tetragonal AuPt6Fe [P4/mmm, No. 123]
functional: SCAN
remark: doubtful: it includes the strain energy of another functional's geometry
energy of formation: -0.19 eV per atom

tetragonal Al2Ir3Nb [P4/mmm, No. 123]
functional: r2SCAN
energy of formation: -0.97 eV per atom

tetragonal Y2Sr2O4IBr [P4mm, No. 99]
functional: PBEsol
energy of formation: -2.92 eV per atom

rhombohedral Sn5S2SeTe2 [R-3m, No. 166]
functional: SevenNet-0 (machine-learned potential)
energy of formation: -0.37 eV per atom